r2SCAN+U predicts that Sr₃Co₂O₆ in C2/m has an E_f of -2.26 eV atom⁻¹. r2SCAN+rVV10 gives Sr₂BiBr in R-3m an E_f of -1.59 eV atom⁻¹. r²SCAN gives LaCoNiH₆ in P-6m2 an E_f of -0.39 eV atom⁻¹. r²SCAN predicts that PdPt₂Zn in P4/mmm has an E_f of -0.35 eV atom⁻¹. r2SCAN+U+rVV10 predicts that CsFeH₃CP₂O₁₀ in P2₁/c has an E_f of -1.90 eV atom⁻¹. r²SCAN gives Ca₃GaAs₃ in Pnma an E_f of -1.20 eV atom⁻¹. r2SCAN+rVV10 predicts that PdH2Br6 in C2/c has an E_f of -0.15 eV atom⁻¹. r2SCAN+rVV10 predicts that RbZnIF₂ in Cmcm has an E_f of -2.20 eV atom⁻¹.